Computed values

Calculations on the (100) facet of Au3Hf2 (space group #129) (8.8 Å thick film) with r²SCAN yield an E_surf of 2.04 J/m².

With GGA-PBEsol, we obtain for Ba2In2O5 (space group P4/mmm) a GH of 28.60 GPa, an E_VRH of 78.63 GPa, an elastic stiffness coefficient c11 of 160.1 GPa and an elastic stiffness coefficient c12 of 151.6 GPa.

With SevenNet-l3i5 (machine-learned potential), we obtain for a neutral Zn monovacancy (site 3 of 6) in S5SeZn6 (space group #1) (36 atoms per supercell, pure elements as reference) an E_form of 3.84 eV.

Calculations on the (11-20) facet of CCrMo2N2 (space group #187) (5.6 Å thick film) with r²SCAN yield an average nearest-neighbor distance of 1.997 angstrom, a z_max − z_min of the slab's atomic positions of 4.153 angstrom and a shortest interatomic distance of 1.873 angstrom.

Calculations on As2Fe4Y (space group #136) with SOGGA yield an electronic density of states near the Fermi level (within about 0.4 eV) of 0.968 states/eV per atom, a degree of spin polarisation around EF of -37.08 % and a maximum spin magnetic moment on a single atom of 2.259 μB.

Calculations on the (001) facet of Ga2In2IrSr (space group #51) (14.5 Å thick film) with HSE (remark: doubtful: it includes the strain energy of another functional's geometry) yield an E_surf of 0.86 J/m².

Calculations on a neutral Na monovacancy (site 1 of 2) in Cl6Na2PbSr (space group #146) (40 atoms per supercell, pure elements as reference) with r²SCAN yield an E_form of 4.98 eV.

With HSE, we obtain for the (101) facet of AgMgSc4 (space group #123) (12.6 Å thick film) an electronic density of states near the Fermi level (within about 0.2 eV) of 1.025 states/eV per atom.